We ran RPBE at r2SCAN's lattice on the Sc-C pair (Sc(Si)–C(i)) in 4H-CSi (4H polytype, charge state -2, point group Cs) and found that its bond length C-C (at the defect) is 1.389 Å.